Simulation summary

## the reaction Ti(CH3CH(CH3)O)2N* → Ti(CH3CH(CH3)O)2* + N* on N/Ti-terminated TiN(100)
r²SCAN+rVV10//rev-vdW-DF2 results
remark: this method puts whole depositions too far uphill
surface reaction energy ΔE, each adsorbate in its own cell: 2.73 eV

## amorphous SiO<sub>2</sub> film surface with an areal OH density of 4.1/nm², reaction [C2H3O2]* + HfCp(NMe2)3 → NMe2* + [C2H3O2]Hf(C5H5)(NMe2)2 (HfCp(NMe2)3 = (cyclopentadienyl)tris(dimethylamido)hafnium) at a full inhibitor layer of acetic acid (bound by AcOH + OH* → C2H3O2* + H2O; 3.4 per nm²), less one molecule per cell,, cell footprint 1.45 nm²
rev-vdW-DF2//r²SCAN+rVV10 results
remark: not checked against measurements; one patch of a glass that a learned potential made; the separated products may be too high; the slab has a lower form
reaction energy from the separated reactants to the separated products: -0.37 eV